| Crystal | Space group | Functional | V/N [A^3/atom] |
|---|---|---|---|
| Ba10Tb6O15I8 | P2/m | r2SCAN+rVV10 | 27.9 |